First-principles data

formula  symmetry  case  theory  remark  result
initially bare amorphous InGaZnO4 surface at hydrogen coverage of 12.0 atoms nm⁻²  -  removal of one surface atom as H2O(g), 1.16 nm² surface cell  RPBE//r²SCAN+rVV10  not checked against measurements; a rebuilt layer, which a real surface needn't reach; an upper bound; one patch of a glass that a learned potential made  removal energy (at the easiest site found, with any ligands taken from the surface) 0.65 eV
migration of atomic carbon out toward the Al-terminated (001) face of θ-phase CuAl2  -  C areal density 1.4 nm⁻², from the energetically preferred site 2.15–4.3 Å below the surface to that in the top 2.15 Å  RPBE on rescaled rev-vdW-DF2 geometries  not checked against measurements  overall barrier (without zero-point energy) 0.53 eV
the reaction CCCC* → 2 C2* on Ru(10-15)  -  -  harmonic transition-state theory on optB88-vdW//rev-vdW-DF2  the same calculation in rev-vdW-DF2 missed its lab check on barriers  log10 of the forward rate constant in s⁻¹ (200 °C) 8.2; log10 of the forward rate constant in s⁻¹ (300 °C) 9.2; log10 of the forward rate constant in s⁻¹ (400 °C) 9.8; log10 of the backward rate constant in s⁻¹ (300 °C, per site at unit coverages) -1.8
cubic magnesium oxide  Fm-3m, cubic  V_Mg–H_i pair, charge +1, spin 1, about Cs symmetry, nucleus: H with 1 O at 0.98 Å, part of the defect, 3.14 Å from the atom with the most spin  DD-PBE0 on HSE06 geometries  HSE06, which gave the structure, may spread the hole too far  isotropic ¹H hyperfine coupling a 0.25 MHz; axial ¹H hyperfine coupling b (A∥ = a + 2b) 2.30 MHz; net spin on the atom (in its Voronoi cell) -0.003 electrons